Computed values

A neutral Ta vacancy defect (VTa) in TaRh intermetallic [P4/nmm, no. 129] (calculated in a cell of 32 atoms) was studied in PBEsol, where its density of states within about 0.4 eV of the Fermi level equals 0.851 states/eV per atom.
Within vdW-DF-cx, Rh$_{16}$Al$_{15}$Sb (rhodium aluminum antimonide) [Fm$\bar{3}$m, no. 225] is found to have a density of states within about 0.4 eV of the Fermi level of 0.477 states/eV per atom.
Within LDA, HfTiSe2Te2 [P3m1] is found to have a density of states within about 0.4 eV of the Fermi level of 0.442 states/eV per atom.
Hf incorporated on the Ta sublattice (HfTa) in TaIr$_{2}$Cu intermetallic [P4/mmm, no. 123] (1 of 8 replaced) was studied in PBEsol, where its density of states within about 0.4 eV of the Fermi level equals 0.277 states/eV per atom.
A neutral molybdenum vacancy defect (Vac_Mo) (site 1 of 3) in Mo₅RuIrAl [Pmm2, No. 25] (32-atom cell) was studied in HSE06, where its density of states within about 0.4 eV of the Fermi level equals 0.546 states/eV per atom.
Within r2SCAN, CaMgZn$_{2}$Al intermetallic [I$\bar{4}$m2, no. 119] is found to have a density of states within about 0.4 eV of the Fermi level of 0.456 states/eV per atom.
Within HSE06, a neutral N interstitial defect ($\mathrm{N_{i}}$) in Ca$_{5}$Y$_{3}$S$_{8}$ (calcium yttrium sulfide) [R$\bar{3}$m, no. 166] (calculated in a cell of 32 atoms) is found to have a density of states within about 0.4 eV of the Fermi level of 0.164 states/eV per atom.
Within r2SCAN, Cu incorporated on the Pt sublattice (CuPt) in Pt$_{2}$Ni$_{3}$ intermetallic [I4/mmm, no. 139] (1 of 10 replaced) is found to have a density of states within about 0.4 eV of the Fermi level of 1.062 states/eV per atom, a spin polarisation near the Fermi level of -60.68 %, a net spin moment of the cell of 14.17 μB and a largest spin moment on one atom of 0.860 μB.
A neutral Cu interstitial defect ($\mathrm{Cu_{i}}$) in InGa$_{5}$N$_{5}$As [Cm, no. 8] (calculated in a cell of 36 atoms) was studied in r2SCAN, where its density of states within about 0.4 eV of the Fermi level equals 0.082 states/eV per atom.
dimolybdenum carbide (Mo$_{2}$C) [I4/mcm, no. 140] was studied in optB88-vdW, where its density of states within about 0.4 eV of the Fermi level equals 0.622 states/eV per atom.
Within PBEsol, AlB2-type TaB2 [P6/mmm] is found to have a density of states within about 0.4 eV of the Fermi level of 0.330 states/eV per atom.
Cd substituting for Ag in BaPdAg [P-6m2] (1 in 12) was studied in r2SCAN+D3(BJ), where its density of states within about 0.4 eV of the Fermi level equals 0.347 states/eV per atom.